We ran r²SCAN on an O vacancy near the interface of GeO2 on Ge(110) (5.2 Å into the amorphous GeO2 from interface 1, at a site bonded to 2 Ge) (remark: one site in one model; one charge is only metastable; a charge may be bound only by the small cell; the same calculation in HSE06 missed its lab check) and found that its transition level above valence band of Ge (0/-2) is 0.56 eV.
When O_i in the interfacial region of Al₂O₃ on Ge(001) (0.5 Å into the Ge from interface 2, the lower (001) face of Ge against Al2O3, bonded to 3 Ge at charge 0, bonded to 1 Al + 2 Ge at charge -2) is calculated with r²SCAN (remark: one site in one model; one charge is only metastable; includes a wider rearrangement of the stack; the defect moves or rebonds away from this site; not converged with the cell's size; the same calculation in HSE06 missed its lab check), the transition level above valence band of Ge (0/-1) is 0.55 eV.
We ran HISS on interstitial H near the interface of SiO2 on Ge(001) (7.2 Å into the Ge from interface 2, bonded to 2 Ge at charge +1, bonded to 1 Ge at charge -1) (remark: one site in one model; the same calculation in HSE06 missed its lab check) and found that its transition level above valence band of Ge (+1/-1) is 0.59 eV.
When V_Ge near the interface of a pseudomorphic Ge film on Si(001) (2.2 Å on the Ge side of interface 1, site bonded to 4 Ge atoms) is calculated with r²SCAN (remark: one site in one model; the same calculation in HSE06 missed its lab check), the transition level above valence band of Ge (-1/-2) is 0.07 eV.
We ran r²SCAN on a Ge dangling bond (backed by three Ge) with B in place of the Ge near the interface of HfO2 on Ge(001) (0.6 Å into the Ge from interface 2, the lower (001) face of Ge against HfO2) (remark: one site in one model; one charge is only metastable; the same calculation in HSE06 missed its lab check) and found that its transition level above valence band of Ge (0/-1) is 0.32 eV.